According to PBEsol on HSE06 geometries, a Fe dopant on an Al site (Fe_{Al}) in 2H-AlN (charge +1, spin 2, about C3v symmetry, nucleus: N with 1 Fe at 1.89 Å and 3 Al at 1.95 Å, 1.89 Å from the atom with the most spin) has an isotropic ¹⁴N hfcc of 0.12 MHz, a ¹⁴N anisotropic hyperfine constant b (A∥ = a + 2b) of -1.84 MHz, a CQ(¹⁴N) of 2.83 MHz and a site spin magnetisation (Voronoi-cell integration) of 0.024 electrons.